Computed values

HISS + one-dimensional multiphonon theory with HSE06 coupling run on alpha-quartz silica in P3₂21, #154, C(O)–Hᵢ complex, net spin 0 μB at charge +1 and 1 μB at charge 0 (remark: such values missed their lab check badly, and real capture can be far faster) finished: hole trapping cross-section at 300 K, direct multiphonon mechanism, trap charge 0 before capture = 1.6e-18 cm²